## CH2C(CH)O adsorbed on Al/Ru-terminated RuAl(110)
RPBE//rev-vdW-DF2 results
remark: the same calculation in rev-vdW-DF2 missed its lab check
formation energy relative to CH4(g), H2O(g) and H2(g): 3.97 eV

## SiH3SiH2SiH2 adsorbed on (112)-oriented, Si-terminated tetragonal WSi2 after prior adsorption of 14.5 F atoms/nm², 1.24 nm² cell
RPBE//rev-vdW-DF2 results
remark: the same calculation in rev-vdW-DF2 missed its lab check on clean surfaces; the surface itself rearranges; the layer rearranges into a higher form than its reference, and a lower one may exist; the layer has a lower arrangement that the search missed; may include a further rebuilding of the surface
formation energy relative to SiH4(g) and H2(g): 1.07 eV
ΔE_ads relative to the clean surface (positive = weaker adsorption): 1.30 eV

## O_i defect in amorphous Ga-Zn oxide, cation ratio Ga:Zn = 1:5, at a site where it rests at charge 0 as a peroxide ion, with O bonded to Zn at 2.02 Å, Zn at 2.03 Å, Zn at 2.10 Å, and O bonded to Zn at 1.96 Å, Zn at 2.16 Å, Fermi level at the conduction band minimum, against ½O2
HSE06 (relaxed in HSE06) results
remark: a learned potential made the glass; not checked against measurements, and a related check on crystals missed; one site in one model; a lower form exists; includes a lasting rearrangement of the glass
E_f (q = -2): -1.32 eV

## adsorbed CH3CH2CH2CH on the Mo–Si-terminated t-MoSi2(110) surface (t = tetragonal)
RPBE//rev-vdW-DF2 results
remark: the same calculation in rev-vdW-DF2 missed its lab check
formation energy relative to CH4(g) and H2(g): 3.53 eV

## oxygen interstitial (O_i) in amorphous InGaZnO4, at a site where it rests at charge 0 as a peroxide ion, with O bonded to Ga at 2.05 Å, and O bonded to In at 2.15 Å, In at 2.21 Å, In at 2.65 Å, Fermi level at the conduction band minimum, against ½O2
HSE06 (relaxed in HSE06) results
remark: a learned potential made the glass; not checked against measurements, and a related check on crystals missed; one site in one model; includes a lasting rearrangement of the glass
E_f (q = -2): -0.57 eV

## atomic nitrogen adsorbed on molybdenum (110) with PF3 preadsorbed at 3.6 per nm², 1.12 nm² cell
rev-vdW-DF2 results
remark: this method missed its lab check on clean surfaces
formation energy relative to NH3(g) and H2(g): -0.94 eV
ΔE_ads relative to the clean surface (positive = weaker adsorption): 0.00 eV

## H interstitial at SiO2/polar Al0.25Ga0.75N interfaces, 4.8 Å into the Al0.25Ga0.75N from interface 2, the N face, (000-1), of Al0.25Ga0.75N against SiO2, bonded to 1 N at charge +1, bonded to 3 Al at charge -1, Fermi level at the VBM of Al0.25Ga0.75N, against H2 molecules
HISS results
remark: one site in one model; not checked against measurements
E_f (q = +1): -1.33 eV
E_f (q = 0): 3.02 eV
E_f (q = -1): 5.05 eV

## Cl_i defect in amorphous Ga-Zn oxide, cation ratio Ga:Zn = 1:2, at a site where it rests at charge -1 as a chloride ion, with Cl bonded to Zn at 2.29 Å, Zn at 2.59 Å, Zn at 2.78 Å, Zn at 2.79 Å, Fermi level at the conduction band minimum, against ½Cl2
DFT-r2SCAN results
remark: a learned potential made the glass; not checked against measurements; one site in one model; includes a lasting rearrangement of the glass
E_f (q = -1): -1.36 eV

## H interstitial near the Si3N4–Si(111) interface, 0.6 Å into the amorphous Si3N4 from interface 1, bonded to 1 N at charge +1, bonded to 1 Si at charge -1, Fermi level at the VBM of Si, against H2 molecules
DFT-HSE06 results
remark: one site in one model; its rebonding leaves an atom further out short of a bond; not checked against measurements
E_f (q = 0): 1.60 eV

## interstitial Si near the interface of Si4O5N2 on Si(001), 1.6 Å into the Si from interface 1, bonded to 1 N + 1 O + 1 Si at charge +2, bonded to 2 Si at charge -1, Fermi level at the VBM of Si, against Si
HISS results
remark: one site in one model; its depth differs with its charge; not checked against measurements
E_f (q = +2): 2.23 eV
E_f (q = -1): 4.50 eV

## H_O in a-InSnO (In:Sn = 1:1), mean over sites, Fermi level at the conduction band minimum, against ½O2 and ½H2
DFT-HSE06 results
remark: a learned potential made the glass; not checked against measurements; some of its traps are shallow in r2SCAN, and may ionise in a larger cell; at some sites another trap is over 1 eV lower
E_f (q = -1): 4.53 eV

## an O vacancy near the interface of amorphous HfO2 on monolayer WSe2, 5.2 Å into the amorphous HfO2 from interface 1, at a site bonded to 4 Hf, Fermi level at the VBM of monolayer WSe2, against O2 molecules
r2SCAN+rVV10 results
remark: one site in one model; not checked against measurements
E_f (q = +1): 5.46 eV
E_f (q = 0): 6.41 eV

## cyclo[CCHCHCHCHCH] adsorbed on Ru/Si-terminated CsCl-type RuSi(110) precovered with 14.4 Si per nm², 0.97 nm² cell
RPBE//rev-vdW-DF2 results
remark: the same calculation in rev-vdW-DF2 missed its lab check on clean surfaces; the surface itself rearranges
formation energy relative to CH4(g) and H2(g): 7.18 eV
ΔE_ads relative to the clean surface (positive = weaker adsorption): -0.97 eV

## interstitial O atom in the vicinity of the a-HfO2/a-Al2O3 interface, 1.9 Å into the amorphous Al2O3 from interface 1, bonded to 1 Al + 2 Hf at charge +2, bonded to 2 Al + 1 Hf at charge -2, Fermi level at the VBM of amorphous HfO2, against O2 molecules
HISS results
remark: one site in one model; the defect moves or rebonds away from this site; its depth differs with its charge; not checked against measurements
E_f (q = -1): 3.91 eV

## AlH(CH3) adsorbed on Al-terminated θ-CuAl2(001) precovered with 1.1 iPr-amd per nm², 1.83 nm² cell, iPr-amd: N,N'-diisopropylacetamidinate
rev-vdW-DF2 results
remark: this method missed its lab check on clean surfaces
E_f relative to Al(s) and CH4(g): 0.05 eV

## CH3CH(CH2)CH3/D0_23-ZrAl3(110) (Al-terminated)
rev-vdW-DF2 results
remark: this method missed its lab check
formation energy relative to CH4(g) and H2(g): 2.01 eV